compound; case; method; remark; result
Si(100)-(2×1), with one Cl on each dimer atom; reaction Mo(CO)6 → Mo(CO)5* + CO, 1.18 nm² cell, gas at 10 Pa; transition-state theory on rev-vdW-DF2//r²SCAN+rVV10; this method missed its lab check on sticking probabilities; "common logarithm of the net per-site reaction rate in s⁻¹ at 150 °C, competition from other reactions ignored -15.0; common logarithm of the net per-site reaction rate in s⁻¹ at 250 °C, competition from other reactions ignored -12.0; common logarithm of the net per-site reaction rate in s⁻¹ at 350 °C, competition from other reactions ignored -9.9; common logarithm of the net per-site reaction rate in s⁻¹ at 450 °C, competition from other reactions ignored -8.3"
amorphous HfO2 with 6.7 OH per nm²; "reaction O-H* + HfCp2Me2 → O-Hf(C5H5)Me2* + CpH (HfCp2Me2 = bis(cyclopentadienyl)dimethylhafnium) at a full inhibitor layer of butanethiol (bound by BuSH + OH* → C4H9S* + H2O; 3.3 per nm²), 1.19 nm² cell, gas at 10 Pa"; transition-state theory on rev-vdW-DF2//r²SCAN+rVV10; "not checked against measurements; a surface atom is drawn up, over an unknown barrier; an unconfirmed saddle; one patch of a glass that a learned potential made; the separated products may be too high; with estimated vibrations"; "common logarithm of the net per-site reaction rate in s⁻¹ at 150 °C, competition from other reactions ignored -28.2; common logarithm of the net per-site reaction rate in s⁻¹ at 250 °C, competition from other reactions ignored -23.4; common logarithm of the net per-site reaction rate in s⁻¹ at 350 °C, competition from other reactions ignored -20.0"
amorphous Al2O3 with 7.2 OH per nm²; "reaction O-[C4H12NSi]* + Hf(NMe2)4 → O-Hf(NMe2)3* + [C4H12NSi]NMe2 (Hf(NMe2)4 = tetrakis(dimethylamido)hafnium) at a full inhibitor layer of bis(dimethylamino)dimethylsilane (bound by SiMe2(NMe2)2 + H* → SiC4H12N* + C2H7N; 1.8 per nm²), 1.11 nm² cell, gas at 10 Pa"; transition-state theory on ωB97M-V//r²SCAN+rVV10; "not checked against measurements; from a constrained structure, not a true saddle; one patch of a glass that a learned potential made; the slab has a lower form; with estimated vibrations"; "common logarithm of the net per-site reaction rate in s⁻¹ at 150 °C, competition from other reactions ignored -19.4; common logarithm of the net per-site reaction rate in s⁻¹ at 250 °C, competition from other reactions ignored -17.0; common logarithm of the net per-site reaction rate in s⁻¹ at 350 °C, competition from other reactions ignored -15.4"
amorphous SiO2 with 4.1 OH/nm²; "reaction O-[C6H15Si]* + HfCp(NMe2)3 → O-Hf(C5H5)(NMe2)2* + [C6H15Si]NMe2 (HfCp(NMe2)3 = (cyclopentadienyl)tris(dimethylamido)hafnium) at a full inhibitor layer of butyl(dimethylamino)dimethylsilane (bound by SiMe2(nBu)(NMe2) + H* → SiC6H15* + C2H7N; 2.1 per nm²), 1.45 nm² cell, gas at 10 Pa"; transition-state theory on HSE06-D3(BJ)//r²SCAN+rVV10; "not checked against measurements; a higher saddle may lie on the way; a spectator ligand has slipped on or left its metal; from a constrained structure, not a true saddle; one patch of a glass that a learned potential made; the separated products may be too high; the slab has a lower form; with estimated vibrations"; "common logarithm of the net per-site reaction rate in s⁻¹ at 150 °C, competition from other reactions ignored -33.3; common logarithm of the net per-site reaction rate in s⁻¹ at 250 °C, competition from other reactions ignored -27.8; common logarithm of the net per-site reaction rate in s⁻¹ at 350 °C, competition from other reactions ignored -24.0"
clean W(110) surface; "reaction HfCp(NMe2)3 → C11H22HfN3* + H* (by C-H scission; HfCp(NMe2)3 = (cyclopentadienyl)tris(dimethylamido)hafnium) at a full inhibitor layer of trimethylamine (bound by NMe3 → C3H8N* + ½ H2; 3.4 per nm²), less one molecule per cell,, 1.48 nm² cell, gas at 10 Pa"; transition-state theory on rev-vdW-DF2//r²SCAN+rVV10; "not checked against measurements; assumes that the H is carried off; with estimated vibrations"; "common logarithm of the net per-site reaction rate in s⁻¹ at 150 °C, competition from other reactions ignored -6.4; common logarithm of the net per-site reaction rate in s⁻¹ at 250 °C, competition from other reactions ignored -6.5; common logarithm of the net per-site reaction rate in s⁻¹ at 350 °C, competition from other reactions ignored -6.6"
NH2/NH-terminated amorphous Si3N4 (4.3 NH2/nm², 4.3 NH/nm²); reaction N-H* + SiMe3(OMe) → N-SiMe3* + MeOH (SiMe3(OMe) = methoxytrimethylsilane), 1.16 nm² cell, gas at 10 Pa; transition-state theory on optB88-vdW//r²SCAN+rVV10; "r2SCAN+rVV10 missed its lab check on sticking probabilities; a higher saddle may lie on the way; its edge-sharing tetrahedra may be unusually reactive; one patch of a glass that a learned potential made; the slab has a lower form"; "common logarithm of the net per-site reaction rate in s⁻¹ at 150 °C, competition from other reactions ignored -9.6; common logarithm of the net per-site reaction rate in s⁻¹ at 250 °C, competition from other reactions ignored -8.3; common logarithm of the net per-site reaction rate in s⁻¹ at 350 °C, competition from other reactions ignored -7.4; common logarithm of the net per-site reaction rate in s⁻¹ at 450 °C, competition from other reactions ignored -6.8"
amorphous Ta2O5 with 4.7 OH/nm²; "reaction MoCl5 → MoCl4* + Cl* at a full inhibitor layer of aniline (bound by aniline + OH* → C6H6N* + H2O; 3.9 per nm²), 1.27 nm² cell, gas at 10 Pa"; transition-state theory on HSE06-D3(BJ)//r²SCAN+rVV10; "not checked against measurements; from a constrained structure, not a true saddle; its electronic state is in doubt; one patch of a glass that a learned potential made; other bonds change too; the adsorbed precursor is ionized, so this holds only at about one per cell; the constraint may raise the top; the product can fall back, so it assumes a further step that takes 1 s; the slab has a lower form; with estimated vibrations"; "common logarithm of the net per-site reaction rate in s⁻¹ at 250 °C, competition from other reactions ignored -15.3; common logarithm of the net per-site reaction rate in s⁻¹ at 400 °C, competition from other reactions ignored -14.9; common logarithm of the net per-site reaction rate in s⁻¹ at 550 °C, competition from other reactions ignored -14.5"
clean Ru(0001) surface; "reaction SiH(NMe2)3 → Si(NMe2)3* + H* (SiH(NMe2)3 = tris(dimethylamino)silane) at a full inhibitor layer of (dimethylamino)trimethylsilane (bound by SiMe3(NMe2) → SiC5H14N* + ½ H2; 1.9 per nm²), less one molecule per cell,, 1.57 nm² cell, gas at 10 Pa"; transition-state theory on optB88-vdW//r²SCAN+rVV10; "not checked against measurements; assumes that the H is carried off; with estimated vibrations"; "common logarithm of the net per-site reaction rate in s⁻¹ at 150 °C, competition from other reactions ignored 4.3; common logarithm of the net per-site reaction rate in s⁻¹ at 250 °C, competition from other reactions ignored 4.3; common logarithm of the net per-site reaction rate in s⁻¹ at 350 °C, competition from other reactions ignored 4.2"
clean TiN(100) surface; "reaction MoCl5 → MoCl4* + Cl* at a full inhibitor layer of butylphosphonic acid (bound by BuPO3H2 → PC4H10O3* + ½ H2; 5.6 per nm²), less one molecule per cell,, 1.78 nm² cell, gas at 10 Pa"; transition-state theory on optB88-vdW//r²SCAN+rVV10; "not checked against measurements; a product has no bond to the surface, and might desorb; an unconfirmed saddle; each molecule is taken to wait as the bound ion; the adsorbed precursor is ionized, so this holds only at about one per cell; the product can fall back, so it assumes a further step that takes 1 s; with estimated vibrations"; "common logarithm of the net per-site reaction rate in s⁻¹ at 250 °C, competition from other reactions ignored 0.3; common logarithm of the net per-site reaction rate in s⁻¹ at 400 °C, competition from other reactions ignored -2.0; common logarithm of the net per-site reaction rate in s⁻¹ at 550 °C, competition from other reactions ignored -4.4"
clean Cu(111) surface; "reaction [C2H5O]* + Hf(OtBu)4 → OtBu* + [C2H5O]Hf(OtBu)3 (Hf(OtBu)4 = tetrakis(tert-butoxo)hafnium) at a full inhibitor layer of ethanol (bound by EtOH → C2H5O* + ½ H2; 4.7 per nm²), 1.48 nm² cell, gas at 10 Pa"; transition-state theory on rev-vdW-DF2//r²SCAN+rVV10; "not checked against measurements; a surface atom is drawn up, over an unknown barrier; no saddle was found; the products lie above the transition state; with estimated vibrations"; "common logarithm of the net per-site reaction rate in s⁻¹ at 150 °C, competition from other reactions ignored -12.5; common logarithm of the net per-site reaction rate in s⁻¹ at 250 °C, competition from other reactions ignored -9.8; common logarithm of the net per-site reaction rate in s⁻¹ at 350 °C, competition from other reactions ignored -8.0"
amorphous MoO3 with 4.1 OH per nm² (a model of molybdenum's native oxide); "reaction O-[C6H11]* + MoCl5 → O-MoCl4* + [C6H11]Cl at a full inhibitor layer of 3-hexyne (bound by hexyne + H* → C6H11*; 2.7 per nm²), less one molecule per cell,, 1.46 nm² cell, gas at 10 Pa"; transition-state theory on rev-vdW-DF2//r²SCAN+rVV10; "not checked against measurements; a structure isn't fully relaxed; from a constrained structure, not a true saddle; one patch of a glass that a learned potential made; with estimated vibrations"; "common logarithm of the net per-site reaction rate in s⁻¹ at 250 °C, competition from other reactions ignored -15.0; common logarithm of the net per-site reaction rate in s⁻¹ at 400 °C, competition from other reactions ignored -12.1; common logarithm of the net per-site reaction rate in s⁻¹ at 550 °C, competition from other reactions ignored -10.2"
amorphous Si2N2O surface terminated with 1.7 NH2, 3.4 OH and 3.4 NH groups per nm²; reaction N-H* + HfCp(NMe2)3 → N-Hf(C5H5)(NMe2)2* + HNMe2 (HfCp(NMe2)3 = (cyclopentadienyl)tris(dimethylamido)hafnium), 1.18 nm² cell, gas at 10 Pa; transition-state theory on r²SCAN+rVV10; "this method missed its lab check on sticking probabilities; a lower path may exist; its edge-sharing tetrahedra may be unusually reactive; one patch of a glass that a learned potential made; the slab has a lower form; with estimated vibrations"; "common logarithm of the net per-site reaction rate in s⁻¹ at 150 °C, competition from other reactions ignored 1.4; common logarithm of the net per-site reaction rate in s⁻¹ at 250 °C, competition from other reactions ignored 0.5; common logarithm of the net per-site reaction rate in s⁻¹ at 350 °C, competition from other reactions ignored -0.1; common logarithm of the net per-site reaction rate in s⁻¹ at 450 °C, competition from other reactions ignored -0.4"